trigonal AcH2Br [P-3m1]
functional: r2SCAN with spin–orbit coupling
spin-splitting energy ΔE (VB): 0.00 meV
valence-band linear Rashba/Dresselhaus spin-splitting coefficient: 0.00 eV Å
CB spin splitting: 0.00 meV
coefficient α of the linear-in-k spin splitting in the conduction band: 0.00 eV Å

C4H14N2O7S2Zn [P-1]
functional: r2SCAN with spin–orbit coupling
spin-splitting energy ΔE (VB): 0.00 meV
valence-band linear Rashba/Dresselhaus spin-splitting coefficient: 0.00 eV Å
CB spin splitting: 0.00 meV
coefficient α of the linear-in-k spin splitting in the conduction band: 0.00 eV Å

monoclinic K3Y2ScO6 [C2/m]
functional: r2SCAN with spin–orbit coupling
spin-splitting energy ΔE (VB): 0.00 meV
valence-band linear Rashba/Dresselhaus spin-splitting coefficient: 0.00 eV Å
CB spin splitting: 0.00 meV
coefficient α of the linear-in-k spin splitting in the conduction band: 0.00 eV Å

monoclinic calcium selenite (CaSeO3) [P2_1]
functional: r2SCAN with spin–orbit coupling
spin-splitting energy ΔE (VB): 0.00 meV
CB spin splitting: 0.00 meV

cubic Sr4Al6PoO12 [I-43m]
functional: r2SCAN with spin–orbit coupling
spin-splitting energy ΔE (VB): 0.00 meV
CB spin splitting: 0.00 meV

LaScS3 [Pnma]
functional: r2SCAN with spin–orbit coupling
spin-splitting energy ΔE (VB): 0.00 meV
valence-band linear Rashba/Dresselhaus spin-splitting coefficient: 0.00 eV Å
CB spin splitting: 0.00 meV
coefficient α of the linear-in-k spin splitting in the conduction band: 0.00 eV Å

orthorhombic TlCdAlF6 [Imma]
functional: r2SCAN with spin–orbit coupling
spin-splitting energy ΔE (VB): 0.00 meV
valence-band linear Rashba/Dresselhaus spin-splitting coefficient: 0.00 eV Å
CB spin splitting: 0.00 meV
coefficient α of the linear-in-k spin splitting in the conduction band: 0.00 eV Å

tetragonal LiAcOBr2 [P4/nmm]
functional: r2SCAN with spin–orbit coupling
spin-splitting energy ΔE (VB): 0.00 meV
valence-band linear Rashba/Dresselhaus spin-splitting coefficient: 0.00 eV Å
CB spin splitting: 0.00 meV
coefficient α of the linear-in-k spin splitting in the conduction band: 0.00 eV Å

triclinic C16H14O4 [P-1]
functional: r2SCAN with spin–orbit coupling
spin-splitting energy ΔE (VB): 0.00 meV
valence-band linear Rashba/Dresselhaus spin-splitting coefficient: 0.00 eV Å
CB spin splitting: 0.00 meV
coefficient α of the linear-in-k spin splitting in the conduction band: 0.00 eV Å

monoclinic CsKAgBr3 [P2_1/m]
functional: r2SCAN with spin–orbit coupling
spin-splitting energy ΔE (VB): 0.00 meV
valence-band linear Rashba/Dresselhaus spin-splitting coefficient: 0.00 eV Å
CB spin splitting: 0.00 meV
coefficient α of the linear-in-k spin splitting in the conduction band: 0.00 eV Å

K5CuO2Se [P4/mmm]
functional: r2SCAN with spin–orbit coupling
spin-splitting energy ΔE (VB): 0.00 meV
valence-band linear Rashba/Dresselhaus spin-splitting coefficient: 0.00 eV Å
CB spin splitting: 0.00 meV
coefficient α of the linear-in-k spin splitting in the conduction band: 0.00 eV Å

trigonal MgBe2N2 [P-3m1]
functional: r2SCAN with spin–orbit coupling
spin-splitting energy ΔE (VB): 0.00 meV
valence-band linear Rashba/Dresselhaus spin-splitting coefficient: 0.00 eV Å
CB spin splitting: 0.00 meV
coefficient α of the linear-in-k spin splitting in the conduction band: 0.00 eV Å